Simulation summary

| Compound | Space group | System | Method | Remark | Result |
|---|---|---|---|---|---|
| monoclinic HfO2 | P21/c | interstitial H next to interstitial N, net spin 1 μB at charge +3 and 0 μB at charge +2, in a metastable form at charge +2 | r²SCAN | the pair isn't bound at some charges; the host also self-traps holes; such energies were too low in their lab check | E_abs for hole photoemission to the valence band from q = +3 (vertical) 2.98 eV |
| scission of surface-bound Ru(PF3)5 into surface-bound Ru(PF3)4 and PF3 on Ru(0001) predosed with O to 7.5 atoms/nm² | - | 1.59 nm² cell | harmonic transition-state theory on RPBE//rev-vdW-DF2 | the reactant is unbound in this method, so this means little | log₁₀ of the forward rate constant kf (s⁻¹) at 200 °C -8.7; log₁₀ of the forward rate constant kf (s⁻¹) at 300 °C -5.0; log₁₀ of the forward rate constant kf (s⁻¹) at 400 °C -2.4 |
| a-InGaZnO4 (low density, 5.24 g/cc) | - | In atom (bonded to 5 O; 3.47 Å from the defect) at an O vacancy holding two H (charge 0; as two H on metals; the missing O was bonded to 2 In and 1 Ga; nearest metals Ga at 1.8 Å, In at 2.3 Å, In at 2.4 Å, Ga at 3.2 Å and Ga at 3.4 Å) | r²SCAN | not checked against measurements; a learned potential made the glass; with the core hole its sign may differ | initial-state chemical shift of the In 1s binding energy from its mean in the defect-free film 0.35 eV; In 1s binding energy shift without final-state effects, relative to the same atom in the absence of the defect 0.07 eV |
| single rhenium adatom on suspended monolayer PtSe2 (1T polytype) without defects | - | - | RPBE on r2SCAN+rVV10 geometries | the same calculation in r2SCAN+rVV10 missed its lab check; a second code binds it more weakly | E_bind at the most favourable binding site, free-atom reference, positive when bound 3.80 eV |
| the gas-phase reaction HfI4 + Si(OSiH3)3 → HfI3 + SiI(OSiH3)3 | - | second reactant: a molecular model of an E′ centre, which is a threefold Si with an unpaired electron; surface modeled: silica | ωB97X-D3(BJ) | - | Hf Hirshfeld charge (first product) 0.37 e; length of the newly formed Si–I bond in the second product 2.43 Å; Si–I Mayer bond order in the second product (new bond) 1.07; Hirshfeld atomic charge of silicon at the reaction centre in the second product 0.53 e |
| reaction Ta(OH)2(g) + e⁻ → Ta(OH)⁺(g) + OH⁻(g) + e⁻ | - | - | B2GP-PLYP-D3(BJ)//ωB97X-D3(BJ) | not checked against measurements; a ground state's spin is unsure; spin-contaminated | thermochemical onset at 0 K 11.00 eV |
| reaction Si2* → 2 Si* on Si-terminated tetragonal WSi2(112) | - | - | harmonic transition-state theory on r2SCAN+rVV10//rev-vdW-DF2 | the same calculation in rev-vdW-DF2 missed its lab check on barriers; the surface itself rearranges; the saddle has no imaginary mode on a rigid slab | log₁₀ of the forward rate constant kf (s⁻¹) at 200 °C 9.2; log₁₀ of the forward rate constant kf (s⁻¹) at 300 °C 9.8; log₁₀ of the forward rate constant kf (s⁻¹) at 400 °C 10.3 |
| Si(OSiH3)F2-OSiH3 + NH4⁺/F⁻ (aqueous Si–O cleavage, SiO2 cluster model) | - | 3 further explicit waters, etchant at 1 mol/L, its parts already together, associative path | ωB97M-V/SMD//B3LYP-D4 | this method missed its lab check | contribution of the gas-phase electronic energy to Δ‡G at T = 25 °C 152.4 kJ/mol; continuum solvation contribution to ΔG‡ at 25 °C -99.4 kJ/mol; ZPE correction to the activation free energy at 25 °C -9.6 kJ/mol; thermal enthalpy contribution to ΔG‡ at 25 °C -6.7 kJ/mol; contribution of the entropy of activation to ΔG‡ at 25 °C (−TΔS‡) 14.3 kJ/mol |
| β-Si3N4 | - | C–P complex (C_N–P_Si), charge +1, spin 1/2, on the N site with 3 Si at a mean 1.73 Å, about Cs symmetry, nucleus: N with 3 Si at 1.73 to 1.75 Å, 2.82 Å from the atom with the most spin, mean of 2 alike | r2SCAN on HSE06 geometries | - | ¹⁴N nuclear quadrupole coupling constant -1.77 MHz; spin-up minus spin-down electron count in the atom's Voronoi cell 0.075 electrons |
| Cu_Si defect 2.1 Å beneath the Sc-terminated (010) surface of ScSi | - | axes c < a < b | r2SCAN+rVV10 on rescaled rev-vdW-DF2 geometries | the same calculation in rev-vdW-DF2 missed its lab check on pure metals; run without spin, though it may be magnetic | formation energy of substitutional Cu on the Si site (referenced to the elemental solids) 1.06 eV |
| amorphous InGaZnO_x (In/Ga/Zn molar ratio 1/1/4) | - | Zn atom (with a share of the trapped electrons; neighbours O at 1.96, 2.00 and 2.08 Å; nearest metal Zn at 2.58 Å; 5.12 Å from the defect) at interstitial H (charge -1; as a hydroxyl; nearest metals Zn at 2.5 Å, In at 2.5 Å, Zn at 2.6 Å, Zn at 2.6 Å and In at 2.7 Å) | r²SCAN | not checked against measurements; a learned potential made the glass; it may ionize in a larger cell; metals trap two of the electrons, and in HSE06 such forms are almost never as stable as charge +1; includes a lasting rearrangement of the glass; without the cell's charged background, about 0.2 eV higher per unit of positive charge; with the core hole its sign may differ | initial-state chemical shift of the Zn 1s binding energy from its mean in the defect-free film 0.80 eV; Zn 1s binding energy shift without final-state effects, relative to the same atom in the absence of the defect 0.69 eV |
| surface step HCOOH* + O* → HCOO* + OH* on the (321) face of molybdenum | - | - | r2SCAN+rVV10//rev-vdW-DF2 | the same calculation in rev-vdW-DF2 missed its lab check | barrier height from the separately adsorbed reactants 0.24 eV |
| MoF6 on chlorinated r-TiO2(110) with terminal and bridging Cl densities of 2.6 and 2.6 nm⁻² | - | coverage 0.87 per nm², intact | rev-vdW-DF2//r2SCAN+rVV10 | not checked against measurements; depends on the slab's thickness | adsorption energy, negative when adsorption is favourable -0.58 eV |
| gaseous InI | - | name: indium monoiodide | r2SCAN-D4//ωB97X-D3(BJ) | not checked against measurements | vertical IE 8.68 eV; EA_ad 0.77 eV |
| isolated Mo adatom on Ir(100) | - | - | GGA-PBEsol | the same calculation in r2SCAN+rVV10 missed its lab check on barriers | Ea for hopping along the fast-diffusion direction 1.366 eV; energy barrier for the exchange mechanism with a surface atom 1.138 eV |
| regular homopolar Si-Si bond near the Si4O5N2/Si(001) interface | - | 0.1 Å into the amorphous Si4O5N2 from interface 2, total charge 0, reaction: among the atoms of Si-Si + H2O, a step that breaks Si-Si and O-H and forms Si-H, Si-O and Si-H | r2SCAN+rVV10 | one path at one site in one model; a more direct path may be much lower; not checked against measurements | barrier for the forward reaction 2.03 eV; backward barrier 0.65 eV |
| gas-phase reaction TiCl3(iPr-amd) → TiCl3 + iPr-amd | - | iPr-amd: N,N'-diisopropylacetamidinato | a collision-limit estimate on ωB97M-V//PBE0-D3(BJ) | not checked against measurements; unsure, as CCSD(T) disagrees | log10 k∞ (s⁻¹), upper bound, 200 °C -15.5; log10 k∞ (s⁻¹), upper bound, 300 °C -9.3; log10 k∞ (s⁻¹), upper bound, 400 °C -4.9 |
| OH-covered wurtzite CoO(0001) (5.7 bridging OH/nm²) as a model for the native oxide on Co | - | reaction [C6H6N]* + Hf(NMe2)4 → NMe2* + [C6H6N]Hf(NMe2)3 (Hf(NMe2)4 = tetrakis(dimethylamido)hafnium) at a full inhibitor layer of aniline (bound by aniline + OH* → C6H6N* + H2O; 3.6 per nm²), less one molecule per cell,, 1.40 nm² cell | HSE06-D3(BJ)//r2SCAN+rVV10 | not checked against measurements; a higher saddle may lie on the way; from a constrained structure, not a true saddle; the products lie above the transition state; the top may be a constrained point on the way into the layer | ΔETS (vs. separated reactants) -0.53 eV |
| the gas-phase reaction Pt(CO)3(PMe3) → Pt(CO)2(PMe3) + CO | - | - | ωB97M(2)//PBE0-D3(BJ) | not checked against measurements | bond dissociation enthalpy (BDE) at 298 K 72.1 kJ/mol |
| NiSi2 | - | {100}-microfaceted close-packed step (A step) on the (111) surface, fluorite structure, unreconstructed, terrace ending in a whole Si-Ni-Si layer, one layer high, from the vicinal (335) surface with terraces 12.1 Å wide, lowest-energy edge termination in PBEsol at midway chemical potentials, whose least coordinated atom is Si with 5 neighbours, stoichiometric | RPBE on rescaled PBEsol geometries | the same calculation in r2SCAN+rVV10 missed its lab check | energy to form one repeat length of step edge 572 meV; step energy per unit length 147.8 meV/Å |
| clean C54-TiSi2(001) | - | reaction Hf(NMe2)4 → C8H23HfN4* + H* (by C-H scission; Hf(NMe2)4 = tetrakis(dimethylamido)hafnium) at a full inhibitor layer of (dimethylamino)trimethylsilane (bound by SiMe3(NMe2) → SiC3H9* + C2H6N*; 1.3 per nm²), 1.57 nm² cell | r2SCAN+rVV10 | the slab has a lower form | interatomic distance between the reacting carbon and hydrogen atoms at the transition state 1.72 Å; interatomic distance between the reacting hydrogen and titanium atoms at the transition state 1.85 Å; interatomic distance between the reacting carbon and silicon atoms at the transition state 3.42 Å |
| Ge-substituted Pca2₁ ZrO2, 6.25% of cation sites | - | clamped to the polar phase's (001) plane at +1% biaxial strain, in its own lowest orientation, one quasi-random Zr30Ge2O64 cell | r2SCAN+rVV10 | not checked against measurements | theoretical bandgap (counting any defect levels) 4.33 eV |
| gas-phase reaction MoCpMe(CO)3 + NH3 → MoMe(NH2)(CO)3 + CpH | - | - | transition-state theory on PBE0-D3(BJ) | not checked against measurements; the saddle lies below the separated products; the barrier from the reactants' complex may be much higher | log10 of the pseudo-first-order rate constant in s⁻¹ at 100 Pa of co-reactant and 200 °C -19.2; log10 of the pseudo-first-order rate constant in s⁻¹ at 100 Pa of co-reactant and 300 °C -15.3; log10 of the pseudo-first-order rate constant in s⁻¹ at 100 Pa of co-reactant and 400 °C -12.6 |
| tantalum in place of an tungsten atom in amorphous WN | - | mean over sites | RPBE on r2SCAN geometries | not checked against measurements; a learned potential made the glass; sites were chosen for an easy hop of the host's atom | barrier to jump into a neighbouring W vacancy 1.09 eV |